DFT results

[r2SCAN on r2SCAN+rVV10 geometries] pristine bixbyite-type Y₂O₃(111), C atom (in C5H7O2; bonded to H and 2 C) of reacted acetylacetone (enol) (split into C5H7O2 (on Y) and H (on O)), at a coverage of 0.52/nm² (remark: other products may be lower): Bader charge of C (ground state) = 0.03 e, Bader charge of C (with the core hole, counting its charge) = -1.26 e, adsorbate's gain of Bader electrons with the core hole (which overstates the charge transfer) = 0.15
[rev-vdW-DF2] 4H-SiC(0001), with one OH on each top Si atom, ordered monolayer of the silanetriol C4H12O3Si (O-H* + R-Si(OH)3 → O-Si(OH)2R* + H2O, R = butyl), 4.07 molecules per nm², 1 per cell (remark: on the hexagonally stacked one of this polytype's two terraces; the silanes aren't cross-linked): number of gauche bonds in the tails = 0 per cell, mean number of bonds to the surface = 1 per molecule, bond length from the molecule's Si to the surface's O = 1.66 Å
[rev-vdW-DF2//r2SCAN+rVV10] β-Si₃N₄(0001) with 6.0 × 10¹⁴ OH/cm² and 6.0 × 10¹⁴ NH/cm², etch step (*N)2(*NH)SiF + HF(g) + HF(g) → (*N)(*NH)SiF2 + *NH + HF(g) (HF breaking the Si-N back bond (to *N), with a second HF as the proton's relay), 1.50 nm² supercell (remark: r2SCAN+rVV10 missed its lab check on barriers; the surface is metastable, as it has a lower form): activation barrier (from the adsorbed state) = 1.17 eV
[rev-vdW-DF2] bare Cu(100), ordered monolayer of the phosphonic acid C11H26NO3P (R-PO(OH)2 → RPO3H* + ½ H2, R = 11-aminoundecyl), 5.26 molecules per nm², 2 per cell (remark: this kind of calculation missed its lab check; such changes were mostly too negative; a proton has passed between the heads, so the equation gives their average form): change in work function on coating = -0.99 eV
[r2SCAN+rVV10] unsupported (0001)-oriented slab of 6 cation layers from the P-3m1 hexagonal polymorph of La₂O₃, clean (2×2) slab, indexed to a 3.9 Å × 3.9 Å × 6.1 Å cell (remark: not checked against measurements): effective coordination number in cation layer 1 (counted from the surface, mean of both faces) = 4.9, effective coordination number in cation layer 2 (counted from the surface, mean of both faces) = 6.0, effective coordination number in cation layer 3 (counted from the surface, mean of both faces) = 6.0
[LC-ωPBE-D3(BJ)/SMD//B3LYP-D4] the aqueous reaction NH2OH + Ge(SiH3)4 → Ge(ONH2)(SiH3)3 + SiH4, undissociated molecules at 1 mol/L in pure water, no explicit solvent (remark: checked against only a few measurements): Gibbs energy of reaction at 25 °C = 33.3 kJ/mol
[r²SCAN] Ni substituting for Rh at the Σ3 (112)[1-10] symmetric tilt grain boundary in CsCl-type RhAl, substituting for Rh 1.4 Å from the boundary plane, one solute atom per 0.87 nm² (remark: not checked against measurements): segregation energy from a substitutional site in bulk RhAl (negative if bound) = -0.40 eV
[HSE] V_In near the Al₂O₃/In-terminated InP(001) interface, depth 1.2 Å into InP from interface 1 (top cation-terminated InP(001)/Al₂O₃ interface), bonded to 2 O and 2 P (remark: one site in one model; the defect moves or rebonds away from this site; includes a wider rearrangement of the stack; not converged with the cell's size; a charge may be bound only by the small cell; this method missed its lab check): transition level above valence band of InP (+3/+1) = 0.46 eV, transition level below conduction band of InP (+3/+1) = 0.86 eV, transition level above valence band of amorphous Al2O3 (+3/+1) = 2.19 eV, transition level below conduction band of amorphous Al2O3 (+3/+1) = 3.25 eV